the reaction CHNH* → HCN* + H* on Al-terminated Al3Ta(110) by rev-vdW-DF2 (remark: this method missed its lab check) → activation energy from the adsorbed reactant 1.47 eV
bare W(110) slab, reaction Hf(NMe2)4 → C8H23HfN4* + H* (by C-H scission; Hf(NMe2)4 = tetrakis(dimethylamido)hafnium) at a full inhibitor layer of butanoic acid (bound by nPrCOOH → C4H7O* + O* + ½ H2; 4.0 per nm²), less one molecule per cell,, 1.48 nm² cell, gas at 10 Pa by transition-state theory on r2SCAN+rVV10 (remark: not checked against measurements; with estimated vibrations) → Arrhenius Ea of the reaction from the adsorbed state at 250 °C 0.23 eV, log10(ν / s⁻¹) of the reaction out of the adsorbed state at 250 °C 8.5, log k (base 10, k in s⁻¹) for the surface reaction from the adsorbed state at 250 °C 6.3, log10(k_rev/s⁻¹) at 250 °C 3.9, lg of the reactive collision probability at the surface at 250 °C -2.0